monoclinic InSe [C2/m], +3.6% biaxial strain in the (001) plane, other dimensions held / PET-MAD-S 1.6+D3(BJ) (machine-learned potential) (remark: doubtful: it relaxed to a cell whose proportions differ from the given one's by over 8%) / energy relative to the unstrained structure 25.30 meV/atom / mean in-plane normal stress in the tension-positive convention 3.869 GPa
InBAlAs3 [Imm2, No. 44] / PET-OMAD-S (machine-learned potential) / E_form 0.00 eV/atom
Ba2LuMn3O7 [Pmmm, No. 47] / PBE+U / a-axis length 3.888 Å / lattice constant b 4.053 Å / length of lattice vector c 11.81 Å
Si6C5Ge [P3m1, No. 156], pressurized to 1.5 GPa / DFT-LDA / mean density of states in a window of roughly ±0.4 eV centred on EF 0.142 states/eV per atom